Calculated properties

Calculations on a Ge_Si center (next to 2 Si, 4 Ti and 3 Zr) in orthorhombic ordered Zr₀.₅Ti₀.₅Si [Pmn2₁] (substitution level 1/16) with r2SCAN+rVV10 yield a D(E) averaged from about 0.4 eV below to about 0.4 eV above EF of 0.328 states/eV per atom.